HISS predicts that C on Si's site near the interface of nitrided SiO2 on the polar faces of 4H-SiC (3.2 Å into the 4H-SiC from interface 1, the Si face, (0001), of 4H-SiC against nitrided SiO2, at a site bonded to 4 C) (remark: one site in one model; shallow levels aren't counted) has an equilibrium defect charge at EF − EV = 0, referenced to the 4H-SiC valence band of 1 e and a lowest-formation-energy charge state at the 4H-SiC conduction band minimum of -1 e.